Calculated properties

Crystal, Symmetry, Case, lab value, Method, Remark, Result
Cu3GeS4(101), I-42m, -, -, r2SCAN+rVV10, -, specific surface energy 0.75 J/m2
WMoO4, P2/c, -, -, r2SCAN+U, -, density 8.10 g/cm3; formation energy ΔE_cp relative to the most competing phases 62 meV atom⁻¹
LiMo3O6, P6322, -, -, "Meep, on r2SCAN", -, wire-grid polarizer extinction ratio at 365 nm 13.5 dB; wire grid polarizer transmission (365 nm) 77 %
CaCoN, P42/mmc, -, -, DFT (r2SCAN), -, "phonon MFP at 50% of cumulative κ_L at 300 K from the Boltzmann transport equation with r2SCAN 25.7 nm; four-phonon scattering rate of heat-carrying phonons normalized to their total rate at 300 K (Boltzmann equation, r2SCAN functional) 5.6 %"
CdZrSnS4, Imma, -, -, r2SCAN+rVV10, -, average volume per atom 23.9 Å3/atom
Ti2N2F, C2/m, -, -, DFT (r2SCAN), -, ΔH_f -2.18 eV per atom
K2Cu3Se3, C2/m, (001) surface, -, r2SCAN+rVV10, -, specific surface energy 0.38 J/m2
Sr2Br3F13(001), P-1, -, -, DFT (r2SCAN), -, specific surface energy 0.21 J/m2
BeSi5C4N2, P-4m2, -, -, DFT (r2SCAN), -, net magnetization 0.00 μ_B/atom
LiWAs, F-43m, -, -, r2SCAN+rVV10, -, modulus of elasticity in shear 28 GPa; elastic modulus (E) 77 GPa
Hf2Ir4InSn, P4/mmm, -, -, DFT (PBEsol), -, modulus of elasticity in shear 98 GPa; elastic modulus (E) 257 GPa
LuHfN2, R-3m, -, -, DFT (r2SCAN), -, "minimum over directions of the r2SCAN phonon-limited resistivity ρ at 300 K 11.40 uOhm cm; resistivity ratio of the least conductive to the most conductive direction at the r2SCAN level 1.08; phonon-limited resistivity at 77 K from the Ziman formula (r2SCAN) 1.14 uOhm cm; temperature coefficient of resistivity (TCR) due to electron-phonon scattering at 300 K, calculated with r2SCAN 0.453 % per K; Drude momentum relaxation time at T = 300 K calculated with r²SCAN 9.1 fs; intraband plasma energy at the r2SCAN level 6.71 eV"
ThIrSb, F-43m, temperature: 300, -, Boltzmann equation in r2SCAN, -, Tr(κ_L)/3 at 300 K from DFT (r2SCAN) and the Boltzmann transport equation 1.71 W/(m K); minimum principal component of κ_ph(300 K) from the BTE at the r²SCAN level 1.71 W/(m K); anisotropy factor κ_lat(max)/κ_lat(min) at T = 300 K from the BTE with the r2SCAN meta-GGA 1.00; average phonon broadening relative to mode frequency at 300 K from the BTE with the r2SCAN functional 4.84 %; wave-like tunneling fraction of the lattice thermal conductivity at 300 K from the Boltzmann transport equation with r2SCAN 8.37 %
LiLaAlSbO6, P312, -, -, DFT (r2SCAN), -, average volume per atom 11.7 Å3/atom
KCuMgSiS4, Pc, -, -, DFT (r2SCAN), without LO-TO splitting, highest Γ-point phonon frequency 540 cm^-1
HfIr3H, Pm-3m, -, -, SCAN, -, ΔH_f -0.68 eV per atom
V2BrClF4, P2/m, temperature: 300, -, r2SCAN+U+rVV10, without scattering by spins, "average lattice thermal conductivity of the isotopically pure crystal at 300 K (BTE, r2SCAN+U) 5.45 W/(m K)"
Ge4As3, R-3m, -, -, optB86b-vdW, -, net magnetization 0.00 μ_B/atom
Rb6PdGe4Cl24, C2/m, -, -, the Bethe-Salpeter equation (on r2SCAN's bands), -, Bethe-Salpeter binding energy E_b of the first singlet exciton 2.399 eV; singlet–triplet energy gap ΔE_ST 550.8 meV; energy of the first non-dark singlet exciton relative to the lowest singlet 1976 meV
NbFeSb, F-43m, "(110) surface, no spin", -, DFT (r2SCAN), -, specific surface energy 2.12 J/m2
α-LiAlSi2O6, -, -, bulk modulus = 144 GPa (spodumene HT-C2/c), DFT (r2SCAN), -, bulk modulus B_0 147 GPa
Y4BiTe4, P-3m1, -, -, r2SCAN+rVV10, -, bulk modulus B_0 35 GPa
Sc6Si10O29, P-1, -, -, "r2SCAN, of the electrons alone, at long wavelengths", -, birefringence δ 0.070; index of refraction (n) 1.768
Cs4Hg3Cd3Te6S2, C2, no spin, -, DFT (r2SCAN), -, density 5.64 g/cm3; E_coh per atom 2.28 eV per atom